Calculated properties

| Crystal | Symmetry | System | Method | Remark | E_vac − EF [eV] |
|---|---|---|---|---|---|
| (110) Ta₂Ni₂GeSi surface | Pmc2₁, orthorhombic | t_film = 9.8 Å | DFT-HSE06 | - | 5.1 |
| Bi2Sb2Te3 | R-3m | (11-20) surface, 6.6 Å film | DFT-HSE06 | doubtful | 4.6 |
| (100) Rh₃Ga surface | Pmmn, orthorhombic | t_film = 8.7 Å | DFT-PBEsol | - | 4.9 |
| (112̄0) ZrTa₃Al₂C₂ surface | P3m1, trigonal | t_film = 4.7 Å | DFT-r2SCAN | - | 3.7 |
| (010) MoRuNi surface | P2₁/m, monoclinic | t_film = 6.3 Å | DFT-r2SCAN | - | 4.8 |
| (010) WInO₄ surface | P2₁/c, monoclinic | t_film = 7.2 Å | v2-sregTM | - | 5.3 |
| (100) BaPtPdIn₂ surface | P4/nmm, tetragonal | t_film = 4.7 Å | r2SCAN+SOC | - | 2.9 |
| FeCo6Ni2 | - | (001) film, about 10 Å thick (on the ordered crystal's own axes) | DFT-r2SCAN | - | 4.5 |
| (001) AuAg surface | Pmma, orthorhombic | t_film = 5.0 Å | DFT-HSE06 | doubtful | 5.0 |
| (101̄0) ScTi₂Zn₆ surface | P6/mmm, hexagonal | t_film = 19.1 Å | DFT-HSE06 | - | 4.6 |
| (001) Au₃O₄ surface | P2₁/c, monoclinic | t_film = 8.1 Å | DFT-PBEsol | - | 6.7 |
| PtPd2Ag6 | C2/m | (100) surface, 8.4 Å film | DFT-PBEsol | - | 4.5 |